OsAsP (Pmn21) by r²SCAN => magnetization M 0.0 μB/atom
Mn3SnN antiperovskite by r²SCAN => magnetization M 0.0 μB/atom [experiment: saturation moment per atom = 0.396 μB (perovskite, ferromagnetic, per Mn atom)]
orthoferrite YbFeO3 (Pnma) by r2SCAN+U => enthalpy of formation -2.6 eV per atom
CdGa4Sb4S (R3m) by r2SCAN+rVV10 => atomic volume 28 A^3/atom
CuZnBS3 (Cc, No. 9) by HSE => computed band gap E_g 2.9 eV
Ca2PtAu (Amm2, No. 38) by r²SCAN => enthalpy of formation -0.9 eV per atom
NaZnAl (Imma, No. 74) by r²SCAN => atomic volume 19 A^3/atom
NdCu2Zn2Ga4 (P4/mmm) by r²SCAN => atomic volume 16 A^3/atom
UWC2 (Pnma, No. 62) by r²SCAN => atomic volume 13 A^3/atom
DyRh4In3 (Im-3m) by r²SCAN => atomic volume 17 A^3/atom
CuNi(BO3)F (Pna2_1, No. 33) by r2SCAN+U => volumetric mass density 4.99 g/cm³
PaCu2Ge2 (C2/m, No. 12) by r²SCAN => computed band gap E_g 0.0 eV